First-principles data

DD-r2SCAN predicts that Be_Hf in monoclinic hafnium oxide (net spin 1 μB at charge -1 and 0 μB at charge -2) (remark: it has rearranged away from the named sites; one charge is never the lowest (negative U); the host also self-traps holes; such values missed their lab check) has a vertical valence-band-to-defect transition energy, initial charge -1 of 2.93 eV.
r²SCAN predicts that Te on Si's site next to a vacancy of Si in diamond cubic Si (Fd-3m) (net spin 2 μB at charge 0 and 1 μB at charge -1) (remark: the spin is unsure; such energies were too low in their lab check) has a vertical excitation energy from the defect level to the CBM, initial charge state -1 of 0.23 eV and a vertical photoluminescence energy for hole capture at charge -1 of 0.54 eV.
r²SCAN gives W_i in alpha-gallium nitride (net spin 1 μB at charge +1 and 0 μB at charge 0) (remark: the same atoms are lower as another defect; such energies were too low in their lab check) a vertical excitation energy from the defect level to the CBM, initial charge state 0 of 0.64 eV and a vertical photoluminescence energy for hole capture at charge 0 of 1.73 eV.
DD-r2SCAN predicts that F_i in m-zirconia (net spin 2 μB at charge +1 and 1 μB at charge 0, in a metastable form at charge 0) (remark: the same atoms are lower as another defect; the host also self-traps holes; such values missed their lab check) has a vertical valence-band-to-defect transition energy, initial charge +1 of 2.69 eV.
r²SCAN gives Sn_In–v_O in IGZO (P2/m) (with its cations ordered, on the In site with 6 O neighbours at a mean 2.19 Å and the O site with 1 Ga + 3 In neighbours at a mean 2.15 Å, net spin 0 μB at charge +3 and 1 μB at charge +2, in a metastable form at charge +2) (remark: one charge is never the lowest (negative U); the pair isn't bound at some charges; such energies were too low in their lab check) a vertical excitation energy from the defect level to the CBM, initial charge state +2 of 1.31 eV and a vertical photoluminescence energy for hole capture at charge +2 of 0.48 eV.
r²SCAN gives Hf_Si–v_O in low quartz (silica) (net spin 0 μB at charge 0 and 1 μB at charge -1) (remark: the same atoms are lower as another defect; such energies were too low in their lab check) a vertical excitation energy from the defect level to the CBM, initial charge state -1 of 1.50 eV and a vertical photoluminescence energy for hole capture at charge -1 of 5.11 eV.
r²SCAN predicts that Ta_Si in β-silicon nitride (net spin 1 μB at charge -2 and 0 μB at charge -3) (remark: such energies were too low in their lab check) has a vertical excitation energy from the defect level to the CBM, initial charge state -3 of 1.80 eV and a vertical photoluminescence energy for hole capture at charge -3 of 3.19 eV.
HISS gives As on O's site in β-Ga2O3 (C2/m) (on the O site with 3 Ga neighbours at a mean 1.91 Å, net spin 0 μB at charge +1 and 1 μB at charge 0, in a metastable form at charge +1) (remark: a lower electronic state was found; one charge is never the lowest (negative U); such values missed their lab check) a vertical excitation energy from the defect level to the CBM, initial charge state 0 of 3.79 eV.
DD-r2SCAN gives O_i in alpha-alumina (net spin 0 μB at charge 0 and 1 μB at charge -1) (remark: a lower electronic state was found; one charge is never the lowest (negative U); such values missed their lab check) a vertical excitation energy from the defect level to the CBM, initial charge state -1 of 7.86 eV and a vertical photoluminescence energy for hole capture at charge -1 of 2.29 eV.
r²SCAN predicts that Ir_Si in 4H-silicon carbide (P63mc) (on the hexagonal site of Si, net spin 2 μB at charge -1 and 3 μB at charge -2) (remark: such energies were too low in their lab check) has a vertical excitation energy from the defect level to the CBM, initial charge state -2 of 0.42 eV and a vertical photoluminescence energy for hole capture at charge -2 of 2.18 eV.
HISS gives Ge_Al in wurtzite aluminum nitride (P63mc) (net spin 1 μB at charge 0 and 0 μB at charge -1) (remark: one charge is never the lowest (negative U); such values missed their lab check) a vertical excitation energy from the defect level to the CBM, initial charge state -1 of 3.30 eV and a vertical photoluminescence energy for hole capture at charge -1 of 3.32 eV.
DD-r2SCAN gives W_Hf in HZO (Pc) (net spin 2 μB at charge -2 and 1 μB at charge -3) (remark: one charge is never the lowest (negative U); such values missed their lab check) a vertical excitation energy from the defect level to the CBM, initial charge state -3 of 2.16 eV.